{"compound": "gas-phase ligand exchange Nb((CH3)3CN)(N(CH3)2)3 + Zn(C2H5)2 → Nb((CH3)3CN)(N(CH3)2)2(C2H5) + Zn(N(CH3)2)(C2H5)", "method": "ωB97X-D3(BJ)", "d(Nb–C) of the new bond in the first product [angstrom]": 2.18, "Mayer bond order of the new Nb-C bond in the first product": 0.98, "q_Nb (Hirshfeld, product 1) [e]": 0.76, "newly formed Zn–N bond distance in product 2 [angstrom]": 1.82, "Mayer bond order of the second product's new zinc–nitrogen bond": 0.98, "Hirshfeld charge of the zinc atom in the second product [e]": 0.50}